{"compound": "Hf(NEt2)4 adsorbed on dried amorphous SiO2, with strained, exposed Si and 1.4 free OH per nm²", "system": "adsorbed as the whole molecule, 0.34 per square nanometre", "method": "HSE06-D3//r²SCAN+rVV10", "remark": "the same calculation in r2SCAN+rVV10 missed its lab check; one small patch, and a learned potential made the glass; the surface is metastable, as it has a lower form; at best metastable, as a reacted form is lower in r2SCAN+rVV10", "E_ads (negative for stable adsorption) [eV]": -1.61}